DFT results

LaIr5/α-Ga2O3(0001) metal-semiconductor junction by r2SCAN meta-GGA => interface energy -0.64 J/m²
Th(111) (Fm-3m) on top of RbSmSe2(10-14) (R-3m) by r²SCAN+rVV10 with HSE06 band edges (remark: this method failed a lab check: a barrier's change between two metals on one substrate; 4f levels left out) => electron barrier 0.26 eV, hole barrier 2.25 eV
ScCo2/4H-SiC(000-1) metal-semiconductor junction by r²SCAN with HSE06 band edges (remark: this method failed its lab check) => electron barrier 1.27 eV, hole barrier 1.86 eV
V2AlC/4H-SiC(000-1) metal-semiconductor junction by r²SCAN with HSE06 band edges (remark: this method failed its lab check) => electron barrier 0.84 eV, hole barrier 2.30 eV
FeNi3(110) (Pm-3m) covered by Pt3Te4(0001) (R-3m) by r²SCAN+rVV10 => work of separation 2.29 J/m², shortest distance across 2.49 Å, contact potential 0.35 eV
Al(001)/V-terminated V2AlC(0001) by r²SCAN+rVV10 => spacing 2.09 Å
In(101)/baddeleyite-structured HfO2(111) by r²SCAN+rVV10 with HSE06 band edges => electron barrier 1.42 eV
substitutional Ge on the Si site at the type-B CoSi2/Si(111) interface, at a coverage of 1.95 × 10¹⁴ atoms cm⁻² by HSE06 hybrid DFT (remark: an idealized interface; the same calculation in r2SCAN failed its lab check) => electron barrier 0.69 eV, hole barrier 0.47 eV
CaAg(010) (Cmcm) on top of Y2SiO5(11-1) (C2/c) by r²SCAN+rVV10 with HSE06 band edges (remark: this method failed a lab check: a barrier's change between two metals on one substrate) => electron barrier 1.28 eV, hole barrier 5.28 eV
antimonene on ZrNBr by HSE06 with r²SCAN's spin-orbit shift => calculated lower sheet's gap 2.579 eV, calculated upper sheet's gap 1.466 eV
GeS(100) (Pnma) covered by SnSb2Te4(0001) (R-3m) by r²SCAN+rVV10 => work of separation 0.33 J/m², shortest distance across 3.63 Å, interface dipole -0.02 eV
R-3m Sb(0001) on Cmce BaSiN2(010) by r²SCAN+rVV10 (remark: this method failed a lab check: work of separation) => work of separation 0.48 J/m²